DFT results

Q: What does PBEsol (partly with r²SCAN force constants) + T-matrix and Boltzmann transport give for yttrium on the gallium site (Y(Ga)) in ZnInGaO₄ (No. 160) (ordered model, charge q = 0, n_def = 1×10²⁰ cm⁻³) (remark: the same calculation in r2SCAN missed its lab check; the real, disordered material conducts heat much less well)?
A: The average defect scattering rate of 0.5 THz phonons from the force-constant difference alone is 0.0041 ns⁻¹, the average defect scattering rate of 1 THz phonons from the force-constant difference alone is 0.074 ns⁻¹, the average defect scattering rate of 1.5 THz phonons from the force-constant difference alone is 0.48 ns⁻¹, the average defect scattering rate of 2 THz phonons from the force-constant difference alone is 4.0 ns⁻¹, the average defect scattering rate of 3 THz phonons from the force-constant difference alone is 28 ns⁻¹ and the average defect scattering rate of 4 THz phonons from the force-constant difference alone is 40 ns⁻¹.

Task: estimate the optB88-vdW//rev-vdW-DF2 result for the fragmentation of surface-bound Al(N(CH₃)₂)(acac) into Al(N(CH₃)₂) and acetylacetonate adsorbates on Al₃Sc(111) terminated by aluminum and scandium (acac: acetylacetonate) (remark: this method puts whole depositions too far uphill).
Answer: surface reaction energy ΔE, each adsorbate in its own cell 0.48 eV

Q: What does r²SCAN+rVV10 with PBEsol's Born charges and ε∞ give for anatase-type TiO₂ with Ti-site co-doping by 1 Ca and 2 Ta per 16 formula units (lowest-energy configuration found, relaxed to zero stress, space group P1, parent anatase axes with a ≤ b, single domain at 0 K and constant strain) (remark: this method missed its lab check; seems to include a switch that may be irreversible; the cell is polar, so this may be a frozen ferroelectric's response)?
A: The dielectric constant along b between fields of ±1 MV/cm is 82.3, the b-axis induced polarization at E = 1 MV/cm (stiffer bias polarity) is 4.96 μC/cm², the stored energy density U under an electric field of 1 MV/cm in the less polarizable sense along b is 2.45 J/cm³, the field-induced polarization at 1 MV/cm along b in the softer sense is 9.43 μC/cm² and the stored energy density ∫E dP from 0 to 1 MV/cm along b, on the softer side of the P–E curve is 2.93 J/cm³.

Task: estimate the ωB97M-V//ωB97X-D3(BJ) result for e + RuBr(CO)₄ → Br + Ru(CO)₄+ + 2e (dissociative ionization, gas phase) (remark: not checked against measurements; far from the other functionals).
Answer: thermochemical threshold at 0 K 9.56 eV

Task: estimate the r²SCAN-D4//ωB97X-D3(BJ) result for the gas-phase oxidative addition Pt(CH3)2(cod) + HCl → PtH(CH3)2(cod)Cl (cod: 1,5-cyclooctadiene) (remark: the same calculation in ωB97M-V missed its lab check on transition metals' reaction enthalpies; a species has a lower, rearranged form; the path may end in a higher isomer of the product).
Answer: Δ_rH(298 K) -17.6 kJ/mol

Q: What does LDA give for yttrium-doped wurtzite AlN (16.7% of cation sites) ((0001) film, -2% biaxial strain, one Al₄₀Y₈N₄₈ SQS) (remark: not checked against measurements)?
A: The basal-plane static dielectric constant at fixed strain is 9.36 and the ε_∥(0) for E ∥ c at fixed strain is 11.18.

Task: estimate the r²SCAN with HSE06 band edges result for sodium on the silicon site (Na(Si)) in 4H-SiC (at the 2a Wyckoff position with 4 C nearest neighbours, average distance 1.88 Å) (remark: an unsure finite-size correction; the host's gap may be too narrow).
Answer: (-3/-2) defect level above the top of the valence band 2.33 eV and (-3/-2) defect level below the bottom of the conduction band 0.81 eV

Task: estimate the r²SCAN-D4//ωB97X-D3(BJ) result for the gas-phase ion-pair formation e⁻ + GaCpMe → GaMe⁺ + Cp⁻ + e⁻ (remark: not checked against measurements).
Answer: thermochemical threshold at 0 K 7.40 eV

Q: What does RPBE on rescaled rev-vdW-DF2 geometries give for Mg_Ni in δ-Ni₂Si(100) (Ni-terminated, 3.8 Å below the surface) (lattice parameters b < a < c) (remark: the same calculation in rev-vdW-DF2 missed its lab check on pure metals; the clean slab may be magnetic)?
A: The E_sub (Mg from Mg(s), Ni to FM Ni(s)) is 1.48 eV.

Q: What does PBE0-D3(BJ)/SMD//B3LYP-D4 with no outer waters give for the aqueous conversion of [Ti(C3H2O4)(OH)3(H2O)]⁻ (distorted octahedral, singlet, ligand bound by 2 carboxyl O) to [TiO(C3H2O4)(OH)(H2O)]⁻ (square pyramidal, singlet, ligand bound by 2 carboxyl O) (balanced by liquid water; ligand, in any protonation state: malonate) (remark: not checked against measurements)?
A: The standard Gibbs energy change at 25 °C is 0.4 kJ/mol.

Task: estimate the PBEsol result for YZnSn (No. 194) (geometry optimized at the r²SCAN level).
Answer: Sharvin conductance per unit area through the (0001) plane 0.0951 ×10¹⁵ S/m², Sharvin conductance per unit area through the (101̄0) plane 0.180 ×10¹⁵ S/m², Sharvin conductance per unit area through the (112̄0) plane 0.180 ×10¹⁵ S/m² and Sharvin conductance per unit area through the (101̄1) plane 0.179 ×10¹⁵ S/m²

Task: estimate the PBEsol on rescaled r²SCAN geometries result for a freestanding 0.41 nm (010) film of TiSi₂ (No. 70) (a < b < c setting, 6 atomic planes, Si-terminated top and bottom, as-cut spacing of 0.72 Å to the next Ti plane) (remark: not checked against measurements; partly reconstructed from the ideal cut).
Answer: E − E_bulk per atom at 0 K 0.844 eV per atom and surface excess energy based on nominal area at 0 K 2.01 J/m2

Q: What does r2SCAN give for an O atom (bonded to 1 In and 2 Ga; 2.90 Å from the defect) at an O vacancy (charge 0; the missing O was bonded to 3 Ga; nearest metals Ga at 1.5 Å, Ga at 1.6 Å, Ga at 2.2 Å, Ga at 3.5 Å and Ga at 3.9 Å) in amorphous In-Ga oxide (In:Ga = 1:5) (remark: such values missed their lab check; a learned potential made the glass)?
A: The ¹⁷O quadrupole coupling constant (C_Q) is 4.89 MHz and the asymmetry parameter η of the electric field gradient tensor is 0.25.

Q: What does ωB97M-V/SMD//B3LYP-D4 with 12 explicit outer waters give for the complexation equilibrium [PtCl(OH)₃(H₂O)₂] + H⁺ + Cl⁻ ⇌ [PtCl₂(OH)₂(H₂O)₂] + H₂O in aqueous medium (remark: not checked against measurements, and ωB97M-V/SMD's mean absolute error on binding constants is 1.8 log units)?
A: The common logarithm of the reaction equilibrium constant at 25 °C is 2.6 and the standard molar Gibbs energy of reaction at 25 °C is -14.8 kJ/mol.

Q: What does HSE06 give for the N₂ interstitial in amorphous In-Ga oxide with a cation ratio of In:Ga = 1:2 (mean for sites next to voids, Fermi energy at the conduction band edge, with respect to gaseous N₂) (remark: a learned potential made the glass; not checked against measurements; without dispersion)?
A: The defect formation energy, q = 0 is 1.90 eV.

Task: estimate the rev-vdW-DF2 result for outward transport of hydrogen atoms at the Al₃Ta (110) facet terminated by aluminum (1.4 × 10¹⁴ H atoms/cm², migration from the most favorable site 2.15–4.3 Å deep to the most favorable one no deeper than 2.15 Å) (remark: not checked against measurements).
Answer: energy barrier for the entire pathway, neglecting zero-point vibrational energy 0.34 eV, ΔE_ZPE (transition state minus initial state) 0 eV and preexponential factor A at 300 °C 7.4e+12 s⁻¹

Task: estimate the r²SCAN+rVV10//rev-vdW-DF2 result for SiF₃ on the Ni/Si-terminated NiSi(010) surface (b < a < c setting) (remark: the same calculation in rev-vdW-DF2 missed its lab check).
Answer: formation energy taking HF(g), SiH₄(g) and H₂(g) as reference states -4.94 eV

Q: What does binary-encounter-Bethe (BEB) theory on Hartree-Fock orbitals with an ωB97M-V threshold give for gaseous BF2Cl (name: chlorodifluoroborane) (remark: not checked against measurements)?
A: The total ionisation cross section σ_ion for 200 eV electrons is 5.15 Å², the total ionisation cross section σ_ion for 500 eV electrons is 3.26 Å² and the total ionisation cross section σ_ion for 1000 eV electrons is 2.04 Å².

Q: What does r2SCAN give for SrCdGe (No. 62) (r2SCAN cell and atomic positions, with c > a > b) (remark: its Fermi surface is small, so slight doping could change this greatly)?
A: The ρ₀λ product along a (constant mean free path approximation) is 235 ×10⁻¹⁶ Ω m², the (ρ₀λ)_b, constant mean free path is 164 ×10⁻¹⁶ Ω m², the product of bulk resistivity and electron mean free path for current along c, with constant mean free path is 121 ×10⁻¹⁶ Ω m² and the ρλ product (constant mean free path, from the direction-averaged conductivity) is 161 ×10⁻¹⁶ Ω m².

Task: estimate the r2SCAN result for antimony on the aluminum site (Sb(Al)) in YAG (Y₃Al₅O₁₂) (No. 230) (at the 16a Wyckoff position with 6 O nearest neighbours, average distance 1.92 Å).
Answer: Bader charge on Sb for defect charge state q = +2 3.17 e and Bader charge on Sb for defect charge state q = 0 2.03 e

Task: estimate the scalar-relativistic MP2 result for an isolated Co⁰–Ta⁰ atom pair (different orbitals for different spins, lowest state found) (remark: unlike r2SCAN's).
Answer: number of unpaired electrons (n_α − n_β) at r = 1.2 Å 2, number of unpaired electrons (n_α − n_β) at r = 1.4 Å 0.00 and number of unpaired electrons (n_α − n_β) at r = 1.5 Å 0.00

Q: What does r²SCAN-D4//PBE0-D3(BJ) give for the gas-phase reaction Cu(nacnac)(NH3) → Cu(nacnac) + NH3 (nacnac: N,N'-dimethyl-2,4-pentanediiminato) (remark: this method missed its lab check)?
A: The bond dissociation enthalpy at 298 K is 73.6 kJ/mol.

Q: What does ωB97M-V//ωB97X-D3(BJ) give for the gas-phase dissociation BMe(NH2)⁻ → B(NH2) + CH3⁻ (remark: not checked against measurements; more diffuse functions might bind the anion more)?
A: The fragmentation energy at 0 K is 2.80 eV.

Q: What does r2SCAN give for a freestanding 0.61 nm (110) film of NiAl (No. 221) (slab of 3 atomic layers, ordered F adlayer (8.6 atoms/nm²) on the top surface, 300 K, transport along [001]) (remark: not checked against measurements)?
A: The ballistic-limit G/W (chemical potential shift Δμ = -0.2 eV) is 6.02 G₀/nm, the ballistic-limit G/W (chemical potential shift Δμ = -0.1 eV) is 5.81 G₀/nm, the ballistic-limit G/W (chemical potential shift Δμ = +0.1 eV) is 7.27 G₀/nm and the ballistic-limit G/W (chemical potential shift Δμ = +0.2 eV) is 6.93 G₀/nm.

Q: What does r2SCAN give for an O atom (of a hydroxyl; neighbours Zn at 1.95 Å (which has 4 O), Zn at 1.98 Å (4 O), In at 2.28 Å (4 O); H at 1.030 Å; 1.03 Å from the defect) at interstitial H (charge -1; as a hydroxyl; nearest metals Zn at 2.3 Å, Zn at 2.3 Å, Zn at 2.4 Å, Zn at 2.5 Å and Zn at 2.7 Å) in amorphous In-Zn oxide (In:Zn = 1:3) (remark: not checked against measurements; a learned potential made the glass; it may ionize in a larger cell; metals trap two of the electrons, and in HSE06 such forms are almost never as stable as charge +1; includes a lasting rearrangement of the glass; without the cell's charged background, about 0.2 eV higher per unit of positive charge; with the core hole its sign may differ)?
A: The initial-state O 1s binding energy relative to the average for oxygen in the defect-free film is 0.02 eV and the O 1s binding energy shift in the initial-state approximation, relative to the same atom without the defect is -0.06 eV.

Q: What does LAK on r²SCAN geometries give for a Zn atom (bonded to 6 O; to 4 O without the defect; 3.93 Å from the defect) at an O vacancy holding one H (charge -1; as H on metal; the missing O was bonded to 1 In and 2 Ga; nearest metals Ga at 1.5 Å, Ga at 1.7 Å, In at 2.7 Å, Zn at 3.1 Å and In at 3.5 Å) in amorphous In-Ga-Zn oxide (In:Ga:Zn = 1:3:2) (remark: such values missed their lab check; a learned potential made the glass; metals trap two of the electrons, and in HSE06 such forms are almost never as stable as charge +1)?
A: The ⁶⁷Zn C_Q is -20.6 MHz.

Q: What does r²SCAN + SOC + Boltzmann transport with a constant relaxation time give for Nb₂InC MAX phase (No. 194) (geometry optimized at the r²SCAN level) (remark: the same calculation in r2SCAN missed its lab check on Hall coefficients for a constant mean free path)?
A: The ordinary low-field Hall coefficient R_H for B ∥ a at 295 K (negative for electrons) is -4.00 ×10⁻¹⁰ m³/C, the low-field ordinary Hall coefficient R_H at 295 K for B ∥ c is 0.182 ×10⁻¹⁰ m³/C and the orientation-averaged normal Hall coefficient at 295 K (low field, negative for n-type conduction) is -2.60 ×10⁻¹⁰ m³/C.

Q: What does LAK + defect scattering theory give for gallium on the silicon site (Ga(Si)) in MoSi₂ (No. 139) (remark: not checked against measurements; only the initial slope, as a whole at.% may add far less; may not be converged with the cell's size)?
A: The Δρ_0,avg/c in the dilute limit is 19.0 μΩ cm per at.%.

Task: estimate the r2SCAN result for near-interface oxygen vacancy in a-Al₂O₃/a-InGaZn₄O₇ (0.2 Å into the amorphous InGaZn4O7 from interface 2, total charge +1, reaction: H in the O vacancy → the vacancy + H on a nearby anion) (remark: one path at one site in one model; may include a change elsewhere in the stack; the end differs between HSE06 and r2SCAN; not checked against measurements).
Answer: E_a,rev 1.41 eV and reaction energy, ΔE 0.04 eV

Q: What does DD-PBE0 on HSE06 geometries give for an interstitial copper atom (Cuᵢ) in alpha-Al₂O₃ (No. 167) (q = 0, S = 1/2, approximately C1 symmetry) (remark: this charge is never the stable one)?
A: The total aluminum spin population is 0.30 electrons, the total copper spin population is 0.23 electrons and the total oxygen spin population is 0.47 electrons.

Q: What does r2SCAN give for NbNiGe (No. 62) (r2SCAN cell and atomic positions, with c > a > b)?
A: The ρ₀λ product along a (constant mean free path approximation) is 13.5 ×10⁻¹⁶ Ω m², the (ρ₀λ)_b, constant mean free path is 29.3 ×10⁻¹⁶ Ω m², the product of bulk resistivity and electron mean free path for current along c, with constant mean free path is 21.0 ×10⁻¹⁶ Ω m² and the ρλ product (constant mean free path, from the direction-averaged conductivity) is 19.2 ×10⁻¹⁶ Ω m².

Task: estimate the r²SCAN+rVV10//rev-vdW-DF2 result for SiCl₂I₂ on the Si-terminated (101̄2) surface of NbSi₂ (remark: the same calculation in rev-vdW-DF2 missed its lab check on binding energies).
Answer: harmonic free energy of adsorption at 10 Pa and 200 °C 0.65 eV, harmonic free energy of adsorption at 10 Pa and 300 °C 0.92 eV and harmonic free energy of adsorption at 10 Pa and 400 °C 1.18 eV